Calculated properties

compound	symmetry	case	method	remark	result
CGeSi$_{2}$	P3m1, No. 156	-	LDA	-	atomic volume 14.9 Å^3/atom
As$_{2}$Se$_{3}$	C2/m, No. 12	(100) biaxial strain, ε = +2%	PBE+D3(BJ)	without LO-TO splitting	highest phonon wavenumber at q = 0 (without LO–TO splitting) 236 1/cm
AlN	-	sheet	MACE-MPA-0 (machine-learned potential)	-	mean 2D Young's modulus 104.7 N/m
CdSnSTe	Amm2	-	rev-vdW-DF2	-	DOS near E$_{F}$ (about ±0.2 eV) 0.204 states/eV per atom; average Fermi velocity 4.658 10⁵ m/s
Au$_{3}$CuSn$_{4}$	P$\bar{3}$m1, No. 164	uniaxial strain ε = +2.4% along [1$\bar{1}$00]	PET-MAD-S 1.6 (machine-learned potential)	-	atomic volume 22.0 Å^3/atom
N$_{2}$WZr	P$\bar{6}$m2, No. 187	-	PBEsol	-	cell length a 3.640 Å; c 4.381 Å; mass density 10.01 g/cm^3; average nearest-neighbor distance ⟨d$_{NN}$⟩ 2.102 Å
Co$_{6}$Ge$_{5}$SiTi	P6mm, No. 183	uniaxial strain ε = -0.75% along [0001]	PBEsol	-	strain averaged over the two transverse directions 0.221 %
AgInPBr	P2/m	-	r2SCAN	-	calculated electronic band gap 0.00 eV